We ran PET-OMat-S+D3(BJ) (machine-learned potential) on As4Te2S [R-3m, rhombohedral] (remark: doubtful: it relaxed to a cell whose proportions differ from the given one's by over 8%) and found that its heat of formation is 0.0 eV per atom. We ran DFT-HSE06 on SrBi2O6 [P-31m, trigonal] (uniaxial [11-20] strain of +1%) and found that its calculated electronic band gap is 2.7 eV. When unstrained SrBi2O6 (P-31m) is measured, the optical gap is 1.93 eV (diffuse reflectance). When AgInSeTe [R3m, rhombohedral] (-1.2% isotropic strain within the (0001) plane) is calculated with TM, the V/N is 30 Å^3/atom. We ran DFT-PBEsol on Cr3BP [Cmcm, orthorhombic] (lattice fixed to that of Cr3CP) and found that its mean nearest-neighbour distance is 2.027 Å and its ⟨d⟩ from the B site to its 6 NNs is 1.982 Å. When ordered NbW0.25Mo0.75 [I4/mmm, tetragonal] (ordered, space group I4/mmm, 50% unlike pairs) is calculated with OFR2 (remark: doubtful: it includes the strain energy of another functional's geometry), the energy difference ΔE with respect to the P4/mmm ordered configuration is 0.702 meV atom⁻¹. When BaSr3Cd4Bi4S2 [Amm2] (at 1.5 GPa) is calculated with DFT-r2SCAN, the a-axis length is 7.136 Å, the unit-cell edge length b is 7.139 Å, the c is 17.09 Å, the crystallographic density D_x is 6.674 g/cm³, the mean nearest-neighbour distance is 2.859 Å and the min. Sr–1NN distance is 2.823 Å. We ran PBEsol+DMFT on Ti4O5 [I4/m] (+2% biaxial strain in the (100) plane, other dimensions held) and found that its largest screened d-shell local moment in the paramagnetic phase is 0.227 μB, its highest instantaneous on-site magnetic moment of the d electrons is 1.448 μB and its mass enhancement m*/m is 1.407. When MnCu4S5 [I-4, tetragonal] is calculated with MACE-MPA-0 (machine-learned potential), the V/N is 18 Å^3/atom.